DFT results

We ran r2SCAN with HSE06 band edges on interstitial chromium in cubic Dy₂O₃ (remark: further charges may be stable) and found that its no. of unpaired electrons for defect charge +4 is 2, its no. of unpaired electrons for defect charge +3 is 3, its no. of unpaired electrons for defect charge +2 is 4 and its no. of unpaired electrons for defect charge +1 is 1.
When Pt₃CoO₈ in R3̄m is calculated with r2SCAN+rVV10, the distance of closest approach between atoms of different layers is 2.90 Å.
We ran r²SCAN on the (10-10) surface of Mo9Se11 in P63/m (ending in Se over 2 Se) and found that its mean in-plane tensile surface stress is 0.0 N/m.
When Sn₇Mg₁₂Ba₂(112̄0) surface in P3̄ (top layer Sn, then Mg, from the bulk band edges) is calculated with r²SCAN, the ionization energy is 2.94 eV.
When a pair of Mo_Ni and Ni_Mo antisite defects in wolframite-type MoNiO₄ (charge: 0) is calculated with r2SCAN+U, the E_f (close antisite pair) is 3.59 eV.
When antisite silver on the magnesium sublattice in GaMgAgSe₃ in Cm is calculated with r2SCAN+rVV10 with HSE06 band edges, the E(0/-1) - E_VBM is 0.30 eV and the E_CBM - E(0/-1) is 1.00 eV.
When Bi on Sn's site in Bi12SnO20 in I23 (in the growth that favours it most) is calculated with r2SCAN with HSE06 band edges, the formation energy for EF in the middle of the band gap is 0.29 eV.
We ran HSE06 on interstitial H in SnPO3F in P21/c and found that its E(+1/-1) - E_VBM is 2.17 eV and its E_CBM - E(+1/-1) is 2.29 eV.
We ran r²SCAN on a neutral lutetium monovacancy in Co₂LuGe₂ in I4/mmm (Lu-rich regime) and found that its formation energy is 3.78 eV.
When antisite germanium on the magnesium sublattice in clinopyroxene MgGeO₃ (at (0, 0.09, 0.25), Wyckoff 4e, for the growth condition that minimizes the defect's E_f) is calculated with r2SCAN with HSE06 band edges (remark: further charges may be stable), the charge-state +2 formation energy (EF at the VB maximum) is -4.47 eV, the charge-state +1 formation energy (EF at the VB maximum) is -0.98 eV and the charge-state 0 formation energy (EF at the VB maximum) is 2.25 eV.
When TaTi₃S₈ in R3̄m is calculated with r2SCAN+rVV10, the exfoliation energy normalised by in-plane area is 19.9 meV/Å², the exfoliation energy is 67 meV/atom, the E_exf (lower-energy stacking) is 22.4 meV/Å², the N(EF) of the monolayer is 0.44 per eV per atom and the work function W of the 2D sheet is 5.61 eV.
We ran r²SCAN on perovskite NbCaO₃(0 1 0) surface (top layer O, then Nb) and found that its vacuum work function is 2.06 eV.
When a random substitutional alloy of Mo₀.₂₃₈Cr₀.₇₆₂Si₂ in P6₂22 is calculated with HSE06, the K-valley conduction band energy relative to the VBM is 1.52 eV.
We ran r2SCAN+rVV10 with HSE06 band edges on a hydrogen monovacancy in C₇H₁₀N₂ in P2₁/c (on the 4e position, fractional coordinates 0.4, 0.13, 0.51) (remark: further charges may be stable) and found that its E(0/-1) - E_VBM is 1.90 eV and its E_CBM - E(0/-1) is 2.41 eV.
When an arsenic monovacancy in AlSr₃As₃ in Cmce (16g site at (0.16, 0.2, 0.62)) is calculated with r2SCAN+rVV10 with HSE06 band edges (remark: further charges may be stable), the no. of unpaired electrons for defect charge +3 is 0.00, the no. of unpaired electrons for defect charge +2 is 1 and the no. of unpaired electrons for defect charge +1 is 0.00.
We ran r2SCAN with HSE06 band edges on antisite nitrogen on the indium sublattice in ordered In₀.₅Ga₀.₅N in I4̄2d and found that its E(+2/+1) - E_VBM is 0.53 eV and its E_CBM - E(+2/+1) is 0.96 eV.